First-principles data

crystal & symmetry & system & method & remark & calculated band gap [eV] & measured \\
\hline
Cd3MgTe4 & I-42m & (110) biaxial strain, ε = -0.75% & HSE06 hybrid DFT & - & 1.93 & - \\
MoWGe4 & Cmmm & at 12 GPa & TPSS & - & 0.00 & - \\
InPd6Gd2 & P-3m1 & uniaxial strain ε = +1.5% along [0001] & DFT (PBEsol) & - & 0.00 & - \\
PbFeBa2O6 & P4/mmm & - & HSE06 hybrid DFT & - & 0.00 & - \\
Pb2Ta & Fddd & - & OFR2 & - & 0.00 & - \\
NbZrSe4 & P2/m & uniaxial strain ε = +3% along [001] & revTPSS & - & 0.00 & - \\
PbGeO4 & Cmmm & - & r2SCAN meta-GGA & doubtful: so small a gap may close between the k-points & 0.03 & - \\
ZnSnTe2 & P63mc & - & evGW0@r2SCAN & - & 0.63 & - \\
Bi3Se3O2 & I4/mmm & at 6 gigapascals & HSE06+D3(BJ) & - & 0.66 & - \\
TiZrHf4S2Se10 & P1 & (001) biaxial strain, ε = +1% & HSE06+D3(BJ) & - & 0.99 & - \\
C4H12Br4FeP & F-43m & at 2 gigapascals & GW (G0W0 from r2SCAN) & - & 4.06 & - \\
SnVTa2Se8 & P3m1 & uniaxial strain ε = -3% along [11-20] & rev-vdW-DF2 & - & 0.00 & - \\
Al6NP4As & P3m1 & at 4 gigapascals & M06-SX & - & 1.22 & - \\
Au2InLuBa2Te6 & C2/m & - & HSE06 hybrid DFT & - & 0.42 & - \\
TiNiCo8Nb2 & P3m1 & - & r2SCAN meta-GGA & doubtful & 0.00 & - \\
Cr2MoZn12 & I4/m & on the lattice of Cr2MoAu12 & DFT-LDA & - & 0.00 & - \\
Ni5Pt2Co & I4/mmm & uniaxial strain ε = +1.5% along [001] & DFT (PBEsol) & - & 0.00 & - \\
Ag2CuAl & P4/mmm & - & DFT-LDA & - & 0.00 & - \\
CuNi6Os & P4/mmm & - & PBEsol+DMFT & - & 0.00 & - \\
BiInS2 & R-3m & (0001) biaxial strain, ε = +0.8% & WC & - & 0.00 & - \\
TeI & P-1 & - & GW (G0W0 from PBE) & - & 1.39 & TeI (α, P-1): band gap = 1.3 eV (single crystal, electrical conductivity vs temperature) \\
SnBrI & Pnma & +1% biaxial strain in the (001) plane & TM & - & 2.37 & - \\
PbSnSeTe & Pmmm & at 2 gigapascals & LDA (VWN) & - & 0.00 & - \\
Si7C & Pm & at 10 gigapascals & DFT-LDA & - & 0.00 & - \\
Sn3MoS6Se2 & C2/m & at 3 gigapascals & DFT-LDA & - & 0.00 & - \\
Ba3SrFe2Se9 & P3m1 & - & HSE12s & not the ground state & 0.00 & - \\
AgCuSc2Te4 & Ima2 & - & r2SCAN0 & - & 1.92 & - \\
WCuPb2O6 & C2/m & - & WC & - & 0.00 & - \\
C2ZnN2 & I-42d & at 4 GPa & sX-LDA & - & 6.76 & - \\
Tl2AsBi & I-42d & (110) biaxial strain, ε = +2.4% & HSE06 hybrid DFT & - & 0.00 & - \\
Al10RhCuNi8 & I4/mmm & - & DFT (PBEsol) & - & 0.00 & - \\
GaPtIrFe & F-43m & constrained to the FeIrNiGa lattice & HSE06 hybrid DFT & - & 0.00 & - \\